Q: What does VASP (PBE) give for Ge in Si(001) at +3.5% strain under Cl at Δμ = −0.6 eV?
A: The surface free energy is 0.923 J m-2, the mean value of the surface stress is 0.132 N/m, the distance to the nearest phase boundary is 0.27 eV and the segregation energy E_seg is -0.0518 eV.